DFT results

Task: estimate the LAK on r2SCAN geometries result for an O atom (bonded to 1 In and 3 Zn at 1.87 to 2.23 Å) in a-In-Zn-O (cation ratio In:Zn = 1:3) (defect-free, quenched sample 7) (remark: such values missed their lab check; a learned potential made the glass; the sign means little, as η is near 1).
Answer: ¹⁷O quadrupole coupling C_Q (eQV_zz/h) -2.55 MHz

Q: What does r²SCAN give for an O atom (bonded to 2 In and 2 Zn; 3.29 Å from the defect) at an O vacancy with one H 2.6 Å away (charge -1; as H on metal; the missing O was bonded to 2 In and 1 Zn; the metals nearest to the vacant site are Zn at 1.7 Å, In at 1.7 Å, In at 1.9 Å, In at 3.2 Å and Zn at 3.7 Å) in amorphous In-Zn oxide (In:Zn = 1:2) (remark: such values missed their lab check; a learned potential made the glass; metals trap two of the electrons, and in HSE06 such forms are almost never as stable as charge +1)?
A: The ¹⁷O quadrupole coupling C_Q (eQV_zz/h) is 1.25 MHz and the electric-field-gradient (EFG) asymmetry η is 0.79.

Task: estimate the HSE06 on r2SCAN geometries result for an O atom (neighbours Zn at 1.88 Å (which has 3 O), Ga at 1.94 Å (4 O), Zn at 2.13 Å (5 O), Zn at 2.15 Å (4 O); 2.12 Å from the defect) at an O vacancy (charge +2; the missing O was bonded to 4 Zn; nearest metals Zn at 1.9 Å, Zn at 2.0 Å, Zn at 2.3 Å, Zn at 2.4 Å and Ga at 2.9 Å) in a-Ga-Zn-O (cation ratio Ga:Zn = 1:5) (remark: such values missed their lab check; a learned potential made the glass).
Answer: ¹⁷O quadrupole coupling C_Q (eQV_zz/h) -2.05 MHz and electric-field-gradient (EFG) asymmetry η 0.58

Task: estimate the r²SCAN result for an O atom (bonded to 2 In and 2 Zn; 3.13 Å from the defect) at an O vacancy holding one H (charge +1; as H on metal; the missing O was bonded to 3 In; nearest metals In at 1.7 Å, In at 2.0 Å, In at 3.3 Å, Zn at 3.5 Å and In at 3.6 Å) in a-In-Zn-O (cation ratio In:Zn = 2:1) (remark: such values missed their lab check; a learned potential made the glass; includes a lasting rearrangement of the glass).
Answer: ¹⁷O quadrupole coupling C_Q (eQV_zz/h) -2.35 MHz and electric-field-gradient (EFG) asymmetry η 0.23

Task: estimate the LAK on r2SCAN geometries result for an O atom (bonded to 4 In; 3.33 Å from the defect) at an O vacancy holding two H (charge +2; as one H on metal and a hydroxyl; the missing O was bonded to 1 In and 2 Ga; nearest metals Ga at 2.0 Å, Ga at 2.1 Å, In at 2.4 Å, In at 3.0 Å and Ga at 3.7 Å) in amorphous In-Ga oxide (In:Ga = 2:1) (remark: such values missed their lab check; a learned potential made the glass).
Answer: ¹⁷O quadrupole coupling C_Q (eQV_zz/h) -2.21 MHz

Task: estimate the r2SCAN with semicore states result for an O atom (bonded to 1 In and 3 Ga at 1.97 to 2.28 Å) in a-In-Ga-O (cation ratio In:Ga = 1:1) (defect-free, quenched sample 6) (remark: such values missed their lab check; a learned potential made the glass).
Answer: ¹⁷O quadrupole coupling C_Q (eQV_zz/h) 3.74 MHz

Q: What does LAK on r2SCAN geometries give for an O atom (bonded to 2 In and 1 Zn; 3.48 Å from the defect) at an O vacancy holding one H (charge -1; as H on metal; the missing O was bonded to 2 In and 1 Ga; nearest metals Zn at 1.6 Å, Ga at 1.7 Å, In at 2.3 Å, In at 2.5 Å and In at 3.7 Å) in amorphous InGaZnO_x (In/Ga/Zn molar ratio 1/2/1) (remark: such values missed their lab check; a learned potential made the glass; metals trap two of the electrons, and in HSE06 such forms are almost never as stable as charge +1)?
A: The ¹⁷O quadrupole coupling C_Q (eQV_zz/h) is -2.71 MHz.

Task: estimate the r²SCAN result for an O atom (bonded to 1 In and 2 Ga; 2.77 Å from the defect) at an O vacancy holding one H (charge -1; as H on metal; the missing O was bonded to 3 Ga; nearest metals Ga at 1.8 Å, Ga at 1.8 Å, Ga at 2.0 Å, Ga at 3.3 Å and Ga at 3.6 Å) in a-In-Ga-O (cation ratio In:Ga = 1:5) (remark: such values missed their lab check; a learned potential made the glass; metals trap two of the electrons, and in HSE06 such forms are almost never as stable as charge +1).
Answer: ¹⁷O quadrupole coupling C_Q (eQV_zz/h) 6.28 MHz and electric-field-gradient (EFG) asymmetry η 0.70